First-principles data

Within DFT-r2SCAN, ScCoSi in P4/nmm is found to have a lowest optical phonon at the zone centre (negative if imaginary) of 178.6 cm⁻¹.
Al<sub>2</sub>Cd<sub>2</sub>Se<sub>5</sub> in No. 164 was studied in r2SCAN+D3(BJ) (remark: without LO-TO splitting), where its top optical phonon equals 470 cm-1.
Within DFT-PBEsol, Cd<sub>3</sub>Mg<sub>2</sub>S<sub>4</sub>Se in No. 160 (-0.75% biaxial strain in the (10-10) plane) (remark: without LO-TO splitting) is found to have a top optical phonon of 370 cm-1.
In<sub>3</sub>Pd<sub>2</sub>Cu in No. 164 was studied in DFT (LDA), where its density of states within about 0.2 eV of the Fermi level equals 0.247 states/eV per atom.